We ran HSE06 at r²SCAN's lattice on Al on Zr's site next to Si on Zr's site in monoclinic ZrO2 (space group P21/c) (charge -1, C1 symmetry, local vibrational mode: the 2nd highest of 3) (remark: its lab check passed, but had no case like this) and found that its harmonic frequency calculated in the 72-atom host supercell with one k-point is 912 cm^-1.
When the aqueous cleavage of the Si-O bond of Si(OH)3-OH by H3PO4 (1 further explicit water, etchant at 1 mol/L, associative path) is calculated with LC-ωPBE-D3(BJ)/SMD//B3LYP-D4 (remark: this method missed its lab check), the largest free energy barrier at 25 °C measured from the reactants or any preceding minimum is 53.3 kJ/mol and the base-10 logarithm of the per-bond Eyring rate in s⁻¹ at 25 °C and an etchant concentration of 1 mol L⁻¹ is 3.5.